Simulation summary

With r2SCAN+SOC, we obtain for C14 Laves phase LuOs2 (remark: not checked against measurements) a ballistic-limit conductance per cross-sectional area, current crossing the (0001) plane of 0.750 ×10¹⁵ S/m², a ballistic-limit conductance per cross-sectional area, current crossing the (10-10) plane of 0.421 ×10¹⁵ S/m², a ballistic-limit conductance per cross-sectional area, current crossing the (11-20) plane of 0.426 ×10¹⁵ S/m², a ballistic-limit conductance per cross-sectional area, current crossing the (10-11) plane of 0.561 ×10¹⁵ S/m² and a ⟨G/A⟩ in the ballistic limit, averaged over all plane normals of 0.582 ×10¹⁵ S/m².

Calculations on interstitial oxygen just below the tungsten (110) surface (1.8 O atoms/nm², most stable site 2.15 to 4.3 Å deep) with r2SCAN+rVV10 on rescaled rev-vdW-DF2 geometries (remark: the same calculation in rev-vdW-DF2 missed its lab check on pure metals) yield an O absorption energy relative to H2O(g) − H2(g) (negative if exothermic) of 3.07 eV and an energy relative to adsorbed O of 5.08 eV.